Computed values

| crystal | symmetry | theory | remark | energy of mixing ΔE_mix (reference states: MnRu₅ and MnCo₅, both in space group Amm2) [meV/atom] |
|---|---|---|---|---|
| MnCo2Ru3 | Amm2 | r²SCAN | doubtful: it includes the strain energy of another functional's geometry | 103.1 |